[r2SCAN+rVV10//rev-vdW-DF2] reaction Rh(C2H4)2(Cp)* → Rh(cyclo[CCHCHCHCH])(C2H4)2* + H* on Rh(211) precovered with 11.2 H per nm², periodic surface cell of 1.78 square nanometres (remark: the same calculation in rev-vdW-DF2 missed its lab check on clean surfaces' barriers; the clean surface was searched harder than the layer; the slab's lower magnetic state isn't used; the clean surface's value is doubtful): ΔΔE_TS (covered − clean, each vs. gas phase) = 0.85 eV
[r2SCAN+rVV10//rev-vdW-DF2] the reaction AlH(CH3)2* → AlH(CH3)* + CH3* on Al/Ir-terminated IrAl(110) precovered with 3.9 Al per nm², 1.02 nm² cell (remark: the same calculation in rev-vdW-DF2 missed its lab check on clean surfaces' barriers; the clean surface was searched harder than the layer; the saddle is mainly another motion than the bond's breaking): ΔΔE_TS (covered − clean, each vs. gas phase) = 1.47 eV
[rev-vdW-DF2] the reaction Si3H8* → SiH3SiHSiH3* + H* on Ru/Si-terminated CsCl-type RuSi(110) precovered with 12.3 O per nm², 0.97 nm² cell (remark: this method missed its lab check on clean surfaces' barriers; the layer has a lower arrangement that the search missed; the barrier may be too high, as the path starts above the reactants' lowest state; the surface itself rearranges; counts from the reactant's rearranged layer; the top may be too high, as its layer is in a higher form than the reactant's; the search may have missed a lower arrangement of the layer; may include a further rebuilding of the surface; a lower path, on which other bonds change too, may exist; the clean surface was searched harder than the layer; it binds differently on the clean surface): ΔΔE_TS (covered − clean, each vs. gas phase) = 3.26 eV
[r2SCAN+rVV10//rev-vdW-DF2] the reaction AlI3* → AlI2* + I* on Al-terminated θ-CuAl2(001) precovered with 2.2 Me-amd per nm², 1.83 nm² cell, Me-amd: N,N'-dimethylacetamidinate (remark: the same calculation in rev-vdW-DF2 missed its lab check on clean surfaces' barriers; the layer has a lower arrangement that the search missed; the layer rearranges into a higher form than its reference, and a lower one may exist; the clean surface's value is doubtful; the clean surface's cell may differ in width): ΔΔE_TS (covered − clean, each vs. gas phase) = -0.26 eV